Task: estimate the the Bethe-Salpeter equation (on r2SCAN's bands) result for Hg<sub>3</sub>GeS<sub>2</sub>F<sub>6</sub> (space group P-3m1).
Answer: singlet–triplet energy gap ΔE<sub>ST</sub> 328.0 meV, lowest singlet exciton binding energy from the Bethe–Salpeter equation 0.701 eV and energy offset ΔE of the lowest optically bright exciton from the lowest singlet state 152 meV

Q: What does the Bethe-Salpeter equation (on r2SCAN's bands) give for SbNS2F6 (space group C2/m)?
A: The singlet–triplet energy gap ΔE<sub>ST</sub> is 916.2 meV, the lowest singlet exciton binding energy from the Bethe–Salpeter equation is 3.567 eV and the energy offset ΔE of the lowest optically bright exciton from the lowest singlet state is 2718 meV.

Q: What does the Bethe-Salpeter equation (on r2SCAN's bands) give for K<sub>2</sub>NaIrF<sub>6</sub> (space group Fm-3m)?
A: The singlet–triplet energy gap ΔE<sub>ST</sub> is 573.4 meV and the lowest singlet exciton binding energy from the Bethe–Salpeter equation is 4.574 eV.

Q: What does the Bethe-Salpeter equation (on r2SCAN's bands) give for Hg<sub>3</sub>SiS<sub>2</sub>F<sub>6</sub> (space group P-3m1)?
A: The singlet–triplet energy gap ΔE<sub>ST</sub> is 308.5 meV and the lowest singlet exciton binding energy from the Bethe–Salpeter equation is 0.575 eV.